Simulation summary

At the SG4 level, a (11-20)-oriented trigonal intermetallic LaScNi2Ga2 surface [P-3m1, #164] (8.5-Å-thick slab) shows a density of states within about 0.2 eV of the Fermi level of 0.973 states/eV per atom.

At the vdW-DF3-opt1 level, a (11-20)-oriented rhombohedral intermetallic BaIrGa2 surface [R-3m, #166] (4.3-Å-thick slab) shows a density of states within about 0.2 eV of the Fermi level of 0.682 states/eV per atom.

According to DFT-HSE06, a (010)-oriented orthorhombic manganese iron germanide MnFeGe surface [Pmmn, #59] (7.5-Å-thick slab) has a density of states within about 0.2 eV of the Fermi level of 0.329 states/eV per atom, a spin polarisation near the Fermi level of -11.68 % and a largest spin moment on one atom of 4.259 μB.

At the r2SCAN+SOC level, the (10-10) surface of CaLa2Te3 [P-3m1] (15.5 Å film) shows a density of states within about 0.2 eV of the Fermi level of 0.587 states/eV per atom.

According to DFT-HSE06, a (10-10)-oriented trigonal intermetallic Ba6Pt2Au surface [P-31m, #162] (13.7-Å-thick slab) has a density of states within about 0.2 eV of the Fermi level of 0.675 states/eV per atom.

According to DFT-r2SCAN, a (10-10)-oriented rhombohedral intermetallic YSc3Ni4 surface [R-3m, #166] (6.4-Å-thick slab) has a density of states within about 0.2 eV of the Fermi level of 0.776 states/eV per atom.

According to BLYP, a (010)-oriented orthorhombic intermetallic Mg5Sn2 surface [Ibam, #72] (14.1-Å-thick slab) (remark: doubtful) has a density of states within about 0.2 eV of the Fermi level of 0.422 states/eV per atom.

According to SCAN+rVV10, a (010)-oriented orthorhombic uranium molybdenum carbide UMoC2 surface [Pnma, #62] (7.9-Å-thick slab) has a density of states within about 0.2 eV of the Fermi level of 1.323 states/eV per atom.